## tetragonal Ru₂Ge₃, interchange of one Ge atom and one Ru atom, charge: 0
r2SCAN meta-GGA results
close anti-site pair energy: 4.64 eV

## Ti3Al (Pmmn), Al and Ti on each other's sites, charge: 0
r2SCAN meta-GGA results
close anti-site pair energy: 0.76 eV

## SrNiGe (Pnma, orthorhombic), interchange of one Ge atom and one Ni atom, charge: 0
r2SCAN meta-GGA results
close anti-site pair energy: 1.95 eV

## LaY₃O₆ (Ia3̄, cubic), interchange of one La atom and one Y atom, charge: 0
r2SCAN meta-GGA results
close anti-site pair energy: -0.14 eV

## SrPt₄P₆ (C2/c, monoclinic), interchange of one Pt atom and one Sr atom, charge: 0
r2SCAN meta-GGA results
close anti-site pair energy: 6.36 eV

## GdRe₄Si₂ (Pnnm, orthorhombic), interchange of one Re atom and one Si atom, charge: 0
r2SCAN meta-GGA results
close anti-site pair energy: 2.98 eV

## As₂Se₂S (C2/m, monoclinic), interchange of one S atom and one Se atom, charge: 0
r²SCAN+rVV10 results
close anti-site pair energy: -0.01 eV

## half-Heusler niobium iron antimonide, interchange of one Nb atom and one Sb atom, charge: 0
r2SCAN meta-GGA results
close anti-site pair energy: 3.67 eV

## WMo3 (Fm-3m), Mo and W on each other's sites, charge: 0
r2SCAN meta-GGA results
close anti-site pair energy: 0.01 eV

## MgCuAl₄ (Cmcm, orthorhombic), interchange of one Al atom and one Mg atom, charge: 0
r2SCAN meta-GGA results
close anti-site pair energy: 0.65 eV

## RhPO4 (Imma), O and P on each other's sites, charge: 0
r2SCAN meta-GGA results
remark: ends as another defect, in which an exchanged atom lies far from the site that it was given
close anti-site pair energy: 7.01 eV

## SrScSi₄N₇ (P6₃mc, hexagonal), interchange of one Sc atom and one Si atom, charge: 0
r2SCAN meta-GGA results
close anti-site pair energy: 4.14 eV